[rev-vdW-DF2] clean 2×1-reconstructed Si(001) surface, band of the wag of SiH2 bonded to Ge and Si (mixed with the twist of SiH2 bonded to Ge and Si; one mode per cell) at the reacting site after the step Si2H6(g) → Si2H5* + H* (at the two atoms of one dimer (bare Si and bare Ge)), 2.4 nm² per periodic cell (remark: the product may have lower forms): harmonic vibrational frequency = 617 1/cm